First-principles data

At the r2SCAN on r2SCAN+rVV10 geometries level, a Si atom (bonded to 4 H, and to 3 Ru of the surface) of intact adsorbed SiH3 on H-covered Ru(0001) (θ = 1 ML, fcc sites) (adsorption density 0.99 nm⁻²) (remark: a bond of the surface opens) shows a Bader charge on Si in the ground state of 2.17 e, a net Bader charge of the core-ionized silicon atom, core-hole charge included of 1.03 e and a Bader electrons gained by the adsorbate upon core-hole creation (overestimates the charge transfer) of 1.02.
According to r2SCAN+rVV10, a single tungsten adatom on rhodium (111) subjected to 1.5% in-plane biaxial compression (remark: this method missed its lab check on metal adatoms; the slab's magnetism may be an artefact) has an E_ads (vs. isolated atom, negative = bound) of -6.211 eV.
At the ωB97M-V//r2SCAN+rVV10 level, the reaction O-H* + (O)2TiCl2* → (O)3TiCl* + HCl (later ligand exchange; following O-H* + TiCl4 → O-TiCl3* + HCl and then O-H* + O-TiCl3* → (O)2TiCl2* + HCl; the grafted Ti is bonded to two O and one OH of the surface) on α-Al2O3(0001), hydroxylated, 15.3 bridging OH groups/nm² (slab model with a 1.37 nm² lateral cell) (remark: not checked against measurements) shows an energy of reaction to the separated products of 1.05 eV.
At the HSE level, zirconium on the hafnium site paired with titanium on the hafnium site (Zr_Hf–Ti_Hf) in monoclinic HfO2 (space group No. 14) (charge +1, spin 1/2, about C1 symmetry, nucleus: O with 3 Hf at 2.03 to 2.19 Å, 2.76 Å from the atom with the most spin) shows an isotropic hyperfine parameter a for ¹⁷O of -7.39 MHz, a ¹⁷O anisotropic HFCC A_aniso (A∥ = A_iso + 2A_aniso) of -7.08 MHz, a spin-up minus spin-down electron count in the atom's Voronoi cell of 0.039 electrons, an integrated s spin density inside the atomic PAW sphere of 0.001 electrons and a p-orbital spin population in the atom's PAW sphere of 0.036 electrons.
At the DD-RSH-CAM level, boron on the phosphorus site (B_P) in indium aluminum phosphide (InAlP2) (space group No. 115) shows a zero-phonon energy for electron capture at a centre of charge -1 of 1.24 eV, a relaxation energy for electron capture in charge state -1 of 0.29 eV, an average phonon energy ⟨ħω⟩ for electron trapping at a defect of charge -1 of 37 meV, a lower bound on the electron–phonon coupling strength (Huang–Rhys S) for electron capture at defect charge -1 of 7.9, a classical electron capture barrier for charge state -1 of 0.78 eV and an emission peak energy for radiative electron capture in charge state -1 of 0.95 eV.
At the GGA-PBEsol level, polar orthorhombic (Pca21) ZrO2 with Al on 12.5% of the cation sites and compensating vacancies on 3.12% of the O sites ((111) film at +2% biaxial strain, one quasi-random Zr28Al4O62 cell, uniform polarization reversal with oxygen crossing the cation planes, through Pbcm) (remark: not checked against measurements; the polar phase is strongly distorted) shows a ferroelectric switching energy barrier of 143.2 meV per formula unit, an energy of the polarization-reversed state with respect to the starting state, for a fixed dopant arrangement of 13.2 meV per formula unit and a ½ΔP on switching, c-axis component of 81.6 μC/cm2.
At the GGA-PBEsol level, the band of the Si-O stretch of O bonded to Hf and Si (mixed with the antisymmetric Hf-O stretch of O bonded to Hf and Si; the lower in wavenumber of 2 such; one mode per cell) at the reacting site before the step (O)2HfCl2* + H2O → (O)2HfCl(OH)* + HCl (earlier: HfCl4 binds at O-H and loses Cl as HCl, then the grafted group loses Cl as HCl to another O-H) on amorphous SiO2 surface with 4.1 OH groups per nm² (computational cell 1.5 nm² in area) (remark: one small patch, and a learned potential made the glass) shows an average length of the stretching bonds of 1.614 Å.
At the G0W0@ωB97X-D3(BJ)//ωB97X-D3(BJ) level, gaseous RhCp(CNMe) (name: (cyclopentadienyl)(methyl isocyanide)rhodium) (remark: not checked against measurements; a ground state's spin is unsure) shows an electron binding energy of occupied level 1, numbered downward from the highest with degenerate levels taken together of 6.2 eV, an electron binding energy of occupied level 2, numbered downward from the highest with degenerate levels taken together of 6.6 eV, an electron binding energy of occupied level 3, numbered downward from the highest with degenerate levels taken together of 7.2 eV, an electron binding energy of occupied level 4, numbered downward from the highest with degenerate levels taken together of 7.7 eV, an electron binding energy of occupied level 5, numbered downward from the highest with degenerate levels taken together of 7.9 eV and an electron binding energy of occupied level 6, numbered downward from the highest with degenerate levels taken together of 8.1 eV.
According to GGA-PBEsol, a (110) superlattice of perovskite CaTiO3 and CaHfO3 (1 and 1 cation planes in turn, stress-free, space group P21/c, pseudocubic axes a ≤ b, single domain at 0 K and fixed strain) (remark: the same calculation in r2SCAN+rVV10 missed its lab check; r2SCAN+rVV10 overestimates undoped CaTiO3's permittivity) has an out-of-plane dielectric constant between fields of ±1 MV/cm of 35.1, a P(1 MV/cm) − P(0) normal to the layers of 3.02 μC/cm2 and a volumetric energy density on charging to 1 MV cm⁻¹ perpendicular to the layer planes of 1.51 J/cm³.
According to RPBE//rev-vdW-DF2, the dissociation of Si3H8* into SiH3SiHSiH3* and H* on the Si-terminated NbSi2(10-12) surface precovered with 13.7 Si atoms/nm² (slab area 1.53 × 10⁻¹⁴ cm² per cell) (remark: the layer has a lower arrangement that the search missed; it binds differently on the clean surface) has a ΔETS relative to the clean surface (gas-phase reference for both) of 1.04 eV.
According to RPBE//rev-vdW-DF2, NiCl2 on Ni-terminated δ-Ni2Si(100) (b < a < c setting) with 13.4 Si nm⁻² preadsorbed (slab area 1.05 × 10⁻¹⁴ cm² per cell) (remark: the same calculation in rev-vdW-DF2 missed its lab check on clean surfaces; the surface itself rearranges; it may split as it lands) has an adsorption energy, with more negative values meaning stronger binding of -2.48 eV and a coverage-induced change in adsorption energy from the clean surface (positive if weaker) of 0.26 eV.
At the transition-state theory on ωB97M-V//r2SCAN+rVV10 level, the reaction Si3H8(g) + H* → SiH3* + Si2H6(g) (exchange with a surface group; the molecule's Si atom gives one of its own H atoms to the leaving group, and takes the surface's) at a surface Si atom on H-covered Si(001)-2×1, strained by +1.5% in its plane (2.44 nm² cell) (remark: not checked against measurements) shows a base-10 logarithm of the rate constant (s⁻¹) at 800 °C, with the adsorbed state as the initial state of 3.7 and a base-10 logarithm of the rate constant (s⁻¹) at 1000 °C, with the adsorbed state as the initial state of 5.2.